Formula; Space group; Method; Result
CaSr3Te8Y3; R-3m; r2SCAN+rVV10; "interband ε2 (3 eV) 8.2; interband ε2 (5 eV) 8.8"
Fe3CrSn2(PO4)6; R3; r2SCAN+U shifted to the HSE06 gap; "refractive index at long wavelengths 1.87; electronic permittivity 3.48; refractive index at 589 nm 1.95; birefringence at long wavelengths 0.060; birefringence at 589 nm 0.072; onset of direct absorption at 1 per μm 2.41 eV"